When a surface Si atom (bonded to H and 3 O; 3.5 Å below the adsorbate-free surface's top heavy atom) beside reacted SiH3(NiPr2) (split into C6H16NSi (on O) and H (on Si)) on a-SiO₂ with OH coverage of 4.1 nm⁻² (θ = 0.69 nm⁻²) is calculated with r²SCAN on r²SCAN+rVV10 geometries (remark: one small patch, and a learned potential made the glass; the surface is metastable, as it has a lower form; other products may be lower), the Bader charge of Si (ground state) is 3.09 e and the Bader charge of Si (with the core hole, counting its charge) is 3.06 e.
When Si–Si bond rupture in aqueous medium with OH⁻ as the etching species (silicon represented by the cluster SiH(OH)₂–SiH₃) (associative pathway, 3 additional explicit waters, etchant concentration 1 mol/L) is calculated with ωB97M-V/C-PCM//B3LYP-D4 (remark: this method missed its lab check; the change with temperature is unreliable), the log10 of the Eyring rate per bond in s⁻¹ (80 °C, 1 mol/L of etchant) is 7.0.
When bis(ethylcyclopentadienyl)ruthenium adsorbed on a full inhibitor layer of acetic acid (bound by AcOH + OH* → C2H3O2* + H2O; 6.7 per nm²), less one molecule per cell, on amorphous HfO2 with 6.7 OH per nm² (1.19 nm² cell, gas at 10 Pa) is calculated with transition-state theory on HSE06-D3(BJ)//r²SCAN+rVV10 (remark: not checked against measurements; one patch of a glass that a learned potential made; with estimated vibrations), the log10 of the equilibrium fractional coverage by the intact molecule, ignoring reactions (250 °C) is -8.4.
When the gas-phase dissociation TaCl(OMe)⁻ → TaCl⁻ + OCH3 is calculated with ωB97M-V//ωB97X-D3(BJ) (remark: not checked against measurements; a ground state's spin is unsure), the dissociation energy at 0 K is 5.07 eV.
When an O atom (bonded to 2 In and 1 Zn at 1.90 to 2.10 Å) in amorphous InGaZnO₄ with a low mass density of 4.75 g cm⁻³ (defect-free, melt-quenched sample 6) is calculated with r²SCAN with semicore states (remark: such values missed their lab check; a learned potential made the glass), the quadrupole coupling C_Q of ¹⁷O is 4.97 MHz.
We ran r2SCAN on wurtzite-type GaN with magnesium substituted on 8.33% and silicon on 8.33% of the cation sites ((0001) film, equibiaxial strain 0%, one SQS realization, cell contents Ga₄₀Mg₄Si₄N₄₈) (remark: not checked against measurements) and found that its electromechanical coupling kt² is 1.5 %.
We ran CCSD(T)//ωB97X-D3(BJ) on the dissociation of La(SiH₃)Cl₂ into La(SiH₃)Cl and Cl in the gas phase (remark: not checked against measurements) and found that its bond dissociation energy at 0 K is 5.28 eV.
We ran HISS on the (Au_Si + C_Si) complex in silicon-I (spin magnetic moments of 0 and 1 μB in charge states +1 and 0, respectively) (remark: such values missed their lab check) and found that its vertical emission energy if radiative (electron capture at charge +1) is 0.95 eV, its vertical photoionization energy (electron release from charge 0) is 1.19 eV, its vertical emission energy if radiative (hole capture at charge 0) is 0.23 eV and its vertical photoionization energy (hole release from charge +1) is 0.48 eV.